Computed values

With r2SCAN meta-GGA, we obtain for Ba3SeO6 in R-3 a gap slope with pressure of 56.3 meV/GPa, a calculated gap slope with log volume of -5.99 eV, a calculated least direct gap slope with log volume of -5.99 eV and a hydrostatic bulk modulus of 106 GPa.